Computed values

Hf2V2Rh [I4/mmm] | r²SCAN | V NQCC (absolute value): 4.08 MHz | highest V NQR frequency: 0.874 MHz | electric field gradient (EFG) Vzz at rhodium nuclei: -5.78 ×10²¹ V/m² | EFG asymmetry parameter η at the Rh site: 0.08
BaHfH6 [P2/c] | r²SCAN | Hf NQCC (absolute value): 2205 MHz | highest Hf NQR frequency: 462 MHz
CaZn(CO3)2 [R-3] | r²SCAN | Zn NQCC (absolute value): 1.57 MHz | highest Zn NQR frequency: 0.472 MHz | electric field gradient (EFG) Vzz at carbon nuclei: 3.02 ×10²¹ V/m² | EFG asymmetry parameter η at the C site: 0.00 | electric field gradient (EFG) Vzz at oxygen nuclei: 12.3 ×10²¹ V/m² | EFG asymmetry parameter η at the O site: 0.95
SrRu2Si2 [Fddd] | r²SCAN | Ru NQCC (absolute value): 94.2 MHz | highest Ru NQR frequency: 28.2 MHz | electric field gradient (EFG) Vzz at silicon nuclei: 5.78 ×10²¹ V/m² | EFG asymmetry parameter η at the Si site: 0.79